Computed values

| formula | space group | case | method | electronic density of states near the Fermi level (within about 0.2 eV) [states/eV per atom] | strain energy Es [meV/atom] | average in-plane stress (tensile positive) [GPa] |
|---|---|---|---|---|---|---|
| BaSrRh2O6 | P3m1 | +2.4% biaxial strain in the (0001) plane | r²SCAN | 0.584 | 7.249 | 3.507 |